First-principles data

Compound	System	Theory	Remark	Result
non-crystalline In–Ga–Zn oxide with [In]:[Ga]:[Zn] = 3:1:1	O atom (bonded to 3 In and 1 Zn; 2.80 Å from the defect) at an O vacancy holding one H (charge -1; as H on metal; the missing O was bonded to 4 In; nearest metals In at 2.1 Å, In at 2.1 Å, In at 2.5 Å, In at 2.6 Å and In at 2.8 Å)	r2SCAN meta-GGA	such values missed their lab check; a learned potential made the glass; it may ionize in a larger cell; metals trap two of the electrons, and in HSE06 such forms are almost never as stable as charge +1	quadrupole coupling C_Q of ¹⁷O -1.67 MHz; field-gradient asymmetry η 0.52
amorphous In-Ga-Zn oxide (In:Ga:Zn = 2:3:1)	O atom (bonded to 1 In, 1 Ga and 1 Zn at 1.82 to 2.10 Å), defect-free, quenched sample 5	r2SCAN with semicore states	such values missed their lab check; a learned potential made the glass	quadrupole coupling C_Q of ¹⁷O 4.21 MHz
amorphous ternary oxide containing gallium and zinc in a mole ratio of 5 to 1	O atom (bonded to 3 Ga; to 3 Ga and 1 Zn without the defect; 3.72 Å from the defect) at interstitial H (charge -1; as H on metal; nearest metals Ga at 1.5 Å, Zn at 2.0 Å, Ga at 3.0 Å, Ga at 3.3 Å and Ga at 3.3 Å)	HSE06 on r2SCAN geometries	such values missed their lab check; a learned potential made the glass; usually not the lowest form at this charge; includes a lasting rearrangement of the glass; the sign means little, as η is near 1	quadrupole coupling C_Q of ¹⁷O -4.60 MHz
amorphous ternary oxide containing gallium and zinc in a mole ratio of 1 to 2	O atom (bonded to 1 Ga and 3 Zn; 3.73 Å from the defect) at an O vacancy (charge +2; the missing O was bonded to 1 Ga and 3 Zn; nearest metals Ga at 1.8 Å, Zn at 2.2 Å, Zn at 2.3 Å, Zn at 2.3 Å and Zn at 3.1 Å)	HSE06 on r2SCAN geometries	such values missed their lab check; a learned potential made the glass	quadrupole coupling C_Q of ¹⁷O 2.39 MHz
non-crystalline In–Ga–Zn oxide with [In]:[Ga]:[Zn] = 1:3:6	O atom (bonded to 2 Ga and 1 Zn; 3.06 Å from the defect) at interstitial H (charge -1; as H on metal; nearest metals Zn at 1.7 Å, Zn at 1.9 Å, Zn at 2.0 Å, Zn at 3.1 Å and Zn at 3.4 Å)	HSE06 on r2SCAN geometries	such values missed their lab check; a learned potential made the glass; usually not the lowest form at this charge; includes a lasting rearrangement of the glass	quadrupole coupling C_Q of ¹⁷O 4.87 MHz
non-crystalline In–Ga–Zn oxide with [In]:[Ga]:[Zn] = 3:2:1	O atom (bonded to 2 In and 2 Ga; 2.71 Å from the defect) at an O vacancy (charge 0; the missing O was bonded to 2 In, 1 Ga and 1 Zn; nearest metals Zn at 1.5 Å, Ga at 1.7 Å, In at 2.2 Å, In at 2.7 Å and In at 3.2 Å)	r2SCAN meta-GGA	such values missed their lab check; a learned potential made the glass	quadrupole coupling C_Q of ¹⁷O -1.98 MHz; field-gradient asymmetry η 0.71
amorphous Ga2O3	O atom (bonded to 3 Ga; 3.33 Å from the defect) at an O vacancy (charge +2; the missing O was bonded to 3 Ga; nearest metals Ga at 1.8 Å, Ga at 2.1 Å, Ga at 2.4 Å, Ga at 2.8 Å and Ga at 3.3 Å)	r2SCAN meta-GGA	such values missed their lab check; a learned potential made the glass; the structure isn't a minimum in HSE06; includes a lasting rearrangement of the glass	quadrupole coupling C_Q of ¹⁷O 4.79 MHz; field-gradient asymmetry η 0.30
non-crystalline In–Ga–Zn oxide with [In]:[Ga]:[Zn] = 4:1:1	O atom (neighbours Ga at 1.89 Å (which has 4 O), Ga at 1.97 Å (4 O), Zn at 2.10 Å (4 O), In at 2.19 Å (5 O); 2.48 Å from the defect) at an O vacancy holding one H (charge -1; as H on metal; the missing O was bonded to 2 In, 1 Ga and 1 Zn; nearest metals Zn at 2.0 Å, In at 2.2 Å, In at 2.3 Å, Ga at 2.5 Å and Ga at 3.3 Å)	r2SCAN meta-GGA	such values missed their lab check; a learned potential made the glass; it may ionize in a larger cell; metals trap two of the electrons, and in HSE06 such forms are almost never as stable as charge +1	quadrupole coupling C_Q of ¹⁷O 2.59 MHz; field-gradient asymmetry η 0.48
amorphous ternary oxide containing indium and zinc in a mole ratio of 2 to 1	O atom (bonded to 4 In at 2.05 to 2.34 Å), defect-free, quenched sample 8	LAK on r2SCAN geometries	such values missed their lab check; a learned potential made the glass; the sign means little, as η is near 1	quadrupole coupling C_Q of ¹⁷O 1.38 MHz
amorphous ternary oxide containing indium and zinc in a mole ratio of 1 to 5	O atom (bonded to 4 Zn; 3.19 Å from the defect) at interstitial H (charge -1; as a hydroxyl; nearest metals Zn at 2.4 Å, Zn at 2.4 Å, Zn at 2.6 Å, Zn at 2.8 Å and In at 2.9 Å)	LAK on r2SCAN geometries	such values missed their lab check; a learned potential made the glass; it may ionize in a larger cell; metals trap two of the electrons, and in HSE06 such forms are almost never as stable as charge +1	quadrupole coupling C_Q of ¹⁷O -1.70 MHz
amorphous ternary oxide containing indium and gallium in a mole ratio of 1 to 1	O atom (bonded to 2 In and 1 Ga; 3.64 Å from the defect) at interstitial H (charge +1; as a hydroxyl; nearest metals Ga at 2.4 Å, Ga at 2.5 Å, In at 2.6 Å, In at 2.6 Å and In at 2.7 Å)	r2SCAN meta-GGA	such values missed their lab check; a learned potential made the glass; the sign means little, as η is near 1	quadrupole coupling C_Q of ¹⁷O 3.75 MHz; field-gradient asymmetry η 0.90
amorphous ternary oxide containing gallium and zinc in a mole ratio of 1 to 1	O atom (bonded to 3 Ga at 1.86 to 1.90 Å), defect-free, quenched sample 6	LAK on r2SCAN geometries	such values missed their lab check; a learned potential made the glass	quadrupole coupling C_Q of ¹⁷O 5.43 MHz